Calculated properties

r2SCAN predicts that the Ti-Pd-In compound Ti2Pd2In (space group P42/mnm) has an interband ε2 (0.5 eV) of 51, an interband ε2 (0.75 eV) of 46, an interband ε2 (1 eV) of 40, an interband ε2 (1.25 eV) of 43, an interband ε2 (1.5 eV) of 40 and an interband ε2 (2 eV) of 25.
r2SCAN gives barium zinc silicide (Ba3ZnSi2) (space group P21/c) an energy above hull of 42 meV/atom, a cohesive energy of 3.24 eV/atom and a density of 3.92 g/cm³.
r2SCAN gives TaV2Mo6 (space group P-1) an interband ε2 (3 eV) of 23 and an interband ε2 (5 eV) of 16.
r²SCAN+rVV10 gives mercury zinc bromide (HgZnBr4) (space group I41/a) an electron mass (in the ab plane) of 0.29 m_e and an electron mass (along c) of 0.37 m_e.
r2SCAN gives Y3Ir7B2 (space group R-3m) an interband ε2 (3 eV) of 17 and an interband ε2 (5 eV) of 7.7.
r²SCAN+rVV10 gives potassium copper magnesium bromide (K2CuMgBr5) (space group Cmc21) an energy above hull of 18 meV/atom, a cohesive energy of 3.21 eV/atom and a density of 3.75 g/cm³.
r2SCAN predicts that the V-Mn-Ir compound V4Mn3Ir (space group Pmmm) has a sizes of spin moments (with spin-orbit coupling, Ir) of 0.23 μB and a net spin moment (with spin-orbit coupling) of 0.08 μB per formula unit.
r2SCAN predicts that lanthanum iron rhodium germanide (LaFeRhGe2) (space group I-4m2) has a mean spins with what they induce (Fe) of 3.14 μB.
r2SCAN predicts that SrZnPF (space group P4/nmm) has an electrons per atom (filled shells, Zn 3d) of 10, a band centre from the valence band top (filled shells, Zn 3d) of -7.19 eV, an electrons per atom (filled shells, P 3p) of 4.8, a band centre from the valence band top (filled shells, P 3p) of -2.40 eV, an electrons per atom (filled shells, F 2p) of 5.8 and a band centre from the valence band top (filled shells, F 2p) of -5.86 eV.
r²SCAN+rVV10 predicts that lanthanum silver telluride (LaAgTe2) (space group P21/c) has a mean electron mass of 1.20 m_e.
r2SCAN gives ZrTi2Ni4As4 (space group Pm) a bulk modulus of 149 GPa.
r2SCAN gives AgTiF6 (space group P-1) a calculated least direct gap of 1.07 eV.